{"formula": "AgSbO3", "sg": "C2/m", "case": "elements: metals", "xc": "r2SCAN", "minimum swap energy ΔE_swap over pairs of unlike atoms [eV]": 4.42}
{"formula": "α-MoGe₂", "case": "elements: metals", "xc": "r2SCAN", "minimum swap energy ΔE_swap over pairs of unlike atoms [eV]": 4.05}
{"formula": "NaCrSnO₄", "sg": "#26", "case": "elements: metals", "xc": "r2SCAN", "minimum swap energy ΔE_swap over pairs of unlike atoms [eV]": 0.04}
{"formula": "Sb₂TeSe₂", "sg": "#14", "case": "elements: metals", "xc": "r2SCAN+rVV10", "minimum swap energy ΔE_swap over pairs of unlike atoms [eV]": 1.40}
{"formula": "CsSc3Te5", "sg": "C2/m", "case": "elements: metals", "xc": "r2SCAN+rVV10", "minimum swap energy ΔE_swap over pairs of unlike atoms [eV]": 3.61}
{"formula": "CuZr₂N₃", "sg": "#166", "case": "elements: metals", "xc": "r2SCAN", "minimum swap energy ΔE_swap over pairs of unlike atoms [eV]": 2.95}
{"formula": "Ba₂HoGaSe₅", "sg": "#2", "xc": "HSE06", "minimum swap energy ΔE_swap over pairs of unlike atoms [eV]": 1.51}
{"formula": "Na₂Ni₂Mo₃O₁₂", "sg": "#19", "case": "elements: metals", "xc": "r2SCAN+U", "minimum swap energy ΔE_swap over pairs of unlike atoms [eV]": 0.25}
{"formula": "FeB-type TiSi", "sg": "Pnma", "case": "elements: metals", "xc": "r2SCAN", "minimum swap energy ΔE_swap over pairs of unlike atoms [eV]": 4.79}
{"formula": "La₂PdO₄", "sg": "#142", "case": "elements: metals", "xc": "HSE06", "minimum swap energy ΔE_swap over pairs of unlike atoms [eV]": 1.13}
{"formula": "BaZrN₂", "sg": "#129", "case": "elements: metals", "xc": "HSEsol", "minimum swap energy ΔE_swap over pairs of unlike atoms [eV]": 3.09}
{"formula": "LiCu₃TiS₄", "sg": "#215", "xc": "HSE06", "minimum swap energy ΔE_swap over pairs of unlike atoms [eV]": 0.84}
{"formula": "TaGe", "sg": "#198", "xc": "r2SCAN", "minimum swap energy ΔE_swap over pairs of unlike atoms [eV]": 3.41}
{"formula": "ScCuSb", "sg": "#160", "xc": "r2SCAN", "remark": "another defect is cheaper", "minimum swap energy ΔE_swap over pairs of unlike atoms [eV]": 3.13}
{"formula": "LiBaSb", "sg": "P63/mmc", "case": "elements: metals", "xc": "r2SCAN+rVV10", "minimum swap energy ΔE_swap over pairs of unlike atoms [eV]": 2.68}
{"formula": "AcAl3", "sg": "P63/mmc", "case": "elements: metals", "xc": "r2SCAN", "minimum swap energy ΔE_swap over pairs of unlike atoms [eV]": 3.85}